First-principles data

formula, space group, theory, compression modulus [GPa]
Se8S, "C2, no. 5", DFT (r2SCAN), 14
LiZnTiVN4, "I-4, no. 82", DFT (r2SCAN), 136
RuPtSb6, "C2/m, no. 12", r2SCAN+rVV10, 103
AgAuInSb, P3m1, DFT-LDA, 92
Sr4SiAs4, "P-43n, no. 218", r2SCAN+rVV10, 49
ErWB4, "P6/mmm, no. 191", DFT (r2SCAN), 251
ThWN3, "Pm-3m, no. 221", DFT (r2SCAN), 288
ErNbRuOs, "F-43m, no. 216", DFT (r2SCAN), 202